DFT results

## alpha-quartz SiO2 in P3_221, vacancy–S complex (Vac_Si–S_O), charge -1, spin 1/2, about C1 symmetry, nucleus: Si with 4 O at 1.58 to 1.65 Å, 3.23 Å from the atom with the most spin
PBEsol on HSE06 geometries results
remark: this charge is never the stable one
Voronoi spin population of the atom: 0.014 electrons

## hydroxylated m-HfO2(-111) surface (OH coverage: 2.3 nm⁻² terminal, 2.3 nm⁻² bridging), band of the antisymmetric Hf-O stretch of O bonded to four Hf (one mode per cell) at the reacting site before the step (O)2HfCl2* + H2O → (O)2HfCl(OH)* + HCl (earlier: HfCl4 binds at O-H and loses Cl as HCl, then the grafted group loses Cl as HCl to another O-H), 1.3 nm² supercell
rev-vdW-DF2 results
remark: such values missed their lab check in r2SCAN+rVV10; less sure, as it couples to atoms that were held
band position (harmonic approximation): 544 cm-1

## alpha-Al2O3 in R-3c, Ca on Al's site next to La on Al's site, charge 0, spin 1/2, about C1 symmetry, nucleus: O with 2 Al at 1.87 to 1.92 Å, 1 O at 2.14 Å, 1 La at 2.18 Å and 1 Ca at 2.24 Å, 2.14 Å from the atom with the most spin
r²SCAN on HSE06 geometries results
¹⁷O NQCC: -6.15 MHz
Voronoi spin population of the atom: 0.384 electrons

## CHOH/Mo(321) with 1.8 acac nm⁻² preadsorbed, 1.67 nm² cell, acac: acetylacetonate
RPBE//rev-vdW-DF2 results
remark: the same calculation in rev-vdW-DF2 missed its lab check on clean surfaces; the layer has a lower arrangement that the search missed
ΔEf (vs. CH4(g), H2O(g), H2(g)): 1.79 eV

## 4H-SiC in P63mc, Cl on C's site next to vanadium (V, which isn't a vacancy) on Si's site, 4H polytype, charge +3, spin 1/2, on the quasi-cubic site of C and the quasi-cubic site of Si, about Cs symmetry, nucleus: C with 3 Si at 1.87 to 1.92 Å and 1 V at 1.88 Å, 1.88 Å from the atom with the most spin
HSE results
smallest-magnitude principal component of the carbon-13 HFC tensor: -15.5 MHz
¹³C hyperfine tensor eigenvalue with the second-largest absolute value: -16.0 MHz
A(¹³C) principal value (largest in magnitude): -22.7 MHz
core contribution to A_iso(¹³C): 7.01 MHz

## initially bare Rh(100), after adsorbing 0.9 F per nm², reaction 1/2 F2(g) → F(surface), 1.15 nm² cell
r²SCAN+rVV10 results
remark: this method missed its lab check; its electronic state is in doubt
average reaction energy from zero to this coverage: -3.13 eV

## bixbyite In2O3 in Ia-3, Mn dopant on an In site, C2-symmetric In site, charge +2, 2 unpaired electrons, free-carrier scattering excluded, 1×10²⁰ defects cm⁻³
HSE06 (partly with r²SCAN force constants) + T-matrix and Boltzmann transport results
remark: the same calculation in r2SCAN missed its lab check on dopants that give free carriers; the defect's scattering is probably a little low; leaves out scattering by the defect's spin or reorientation
κ_lat at 300 K with the defect modeled as a pure force-constant perturbation: 10.2 W/m-K